First-principles data

At the HSE level, SrMg(CO3)2 (space group R-3) shows a calculated electronic band gap of 7.06 eV.
At the r²SCAN level, Co1 N5 Ti2 Y2 (space group C2/m, #12) shows a ρ of 6.04 g cm⁻³, a crystal binding energy relative to isolated atoms of 6.17 eV/atom and a DOS at E_F of 0.081 per eV per atom.
According to r²SCAN, Cr3 Cu2 S4 Te1 (space group P6/mmm, #191) has a V/N of 23.9 A^3/atom.
At the r²SCAN level, Ag1 Cu2 S4 Sb1 (space group I-42m, #121) shows an E_form of -0.26 eV/atom.
At the r2SCAN+rVV10 level, CaBi(AsO4)Cl2 (space group P-1) shows an E_form of -1.90 eV/atom.
According to r²SCAN, ordered MnSn₀.₅Ge₀.₅ (space group P2₁/m, #11) has a V/N of 18.0 A^3/atom.
According to r2SCAN+rVV10, Ta3Te5 (space group C2/m) has an E_form of -0.40 eV/atom.
At the SCAN level, magnesium metasilicate (space group Fddd, #70) shows a ρ of 3.59 g cm⁻³. Measurements on MgSiO3 (orthorhombic) find a density of 3.198 g/cm³ (single crystal, 298 K, X-ray density).